DFT results

Within PBE+D3(BJ), tetragonal AlB3N4 (P-4m2, no. 115) is found to have a volume per atom of 6.9 Å³ per atom.
cubic trivanadium silicide (external pressure of 9 GPa) was studied in PBEsol, where its near-Fermi-level density of states (DOS, window half-width ≈ 0.2 eV) equals 1.445 states/eV per atom.